DFT results

Within r2SCAN+D3(BJ), Br substituting for S (site 2 of 5) in Nb2W2S5Te3 (Cm) (1 in 10) (remark: doubtful: the cells may differ in a second way, such as a distortion that only some of them made, so their differences needn't come from the stated change) is found to have a DOS within ~0.4 eV of EF of 0.340 states/eV per atom.
Within r2SCAN meta-GGA, Sn substituting for Zn (Sn(Zn)) (6-fold site) in ordered inverse spinel TiZn₂O₄ (substituted fraction x = 1/8) is found to have a substitutional energy of 2.16 eV.
Within MACE-MPA-0 (machine-learned potential), Mn substituting for Pt in PtTe (P63/mmc) (1 in 16) is found to have a substitutional energy of 0.15 eV.
Al substituting for Sn (Al(Sn)) (next to 4 Ge) in rhombohedral SnGe (#166) (substituted fraction x = 1/16) was studied in PET-MAD-S 1.6 (machine-learned potential), where its substitutional energy equals -0.12 eV.
Within DFT (PBEsol), a neutral Cu-on-Ga antisite (Cu(Ga)) in monoclinic GaCuMg₄ (#15) (24 atoms per supercell, pure elements as reference) is found to have a ΔEf of 0.46 eV.
Within DFT (PBEsol), tetragonal TiZr₂Ge₂ (#127) is found to have a ΔEf of -0.85 eV/atom.
Within r2SCAN meta-GGA, Cl substituting for S (Cl(S)) in monoclinic AlGaCu₂S₂Se₂ (#5) (25% Cl doping) is found to have a net μ_spin per cell of 0.997 μB and a max. atomic spin moment ms of 0.252 μB.
tetragonal CuMnZr₂ (#123) was studied in TASK, where its DOS within ~0.2 eV of EF equals 0.780 states/eV per atom and its mean carrier speed at the Fermi energy equals 4.019 10⁵ m/s.